First-principles data

Calculations on SnMg2GeO6 (C2/m) with DFT-PBEsol (remark: doubtful) yield a directionally averaged hole effective mass (harmonic mean) of 1.949 m_0.

With GLLB-SC, we obtain for HgCdBe6S8 (F-43m) a directionally averaged hole effective mass (harmonic mean) of 0.545 m_0.

In the lab, SiO2 (phase not stated) shows a mean surface energy of 0.2577 J/m² (powder, filler surface in air, sum of dispersion and polar components, gravimetric wetting measurement). With DFT (LDA), we obtain for the (110) surface of stishovite (SiO2) (P42/mnm) (8.9 Å film) an E_surf of 1.73 J m⁻².

Calculations on a neutral S vacancy defect (Vac(S)) (4-fold site) in Sc3S4 (I4/mmm) (35 atoms/cell) with DFT-PBEsol yield a density of states within about 0.4 eV of the Fermi energy of 0.403 states/eV per atom.

With rev-vdW-DF2, we obtain for Zr2Hf3S6Se4 (Cm) (remark: doubtful) a conduction-band effective mass of 0.54 m_0.

Calculations on an Y-on-Ta substitution (Y(Ta)) in A15 AuTa3 (sublattice concentration 1/24) with DFT-r2SCAN yield a substitutional energy of 0.51 eV.

Calculations on the (010) face of Pb3S2Se (P21/m) (6.3 Å thick) with DFT-PBEsol yield an E_vac − E_CBM of 3.99 eV.

Calculations on Co11Si5 (Pm-3m) with DFT (LDA) yield a magnetic moment of 0.62 μ_B/atom.